DFT results

MgO [Fm-3m], Li on Mg's site next to Na on Mg's site, charge 0, spin 1, about C2v symmetry, nucleus: Mg with 6 O at 2.03 to 2.13 Å, 2.03 Å from the atom with the most spin, mean of 2 alike
functional: HSE
remark: HSE06, which gave the structure, may spread the hole too far; the isotropic part lacks core polarization
isotropic ²⁵Mg hyperfine coupling a: 1.92 MHz
axial ²⁵Mg hyperfine coupling b (A∥ = a + 2b): -0.21 MHz

α-Al2O3, Mg on the Al site adjacent to Ga on the Al site, charge 0, spin 1/2, about C1 symmetry, nucleus: Mg with 6 O at 1.94 to 2.07 Å, part of the defect, 2.02 Å from the atom with the most spin
functional: r²SCAN on HSE06 geometries
remark: the isotropic part lacks core polarization
isotropic ²⁵Mg hyperfine coupling a: 2.00 MHz
axial ²⁵Mg hyperfine coupling b (A∥ = a + 2b): -0.25 MHz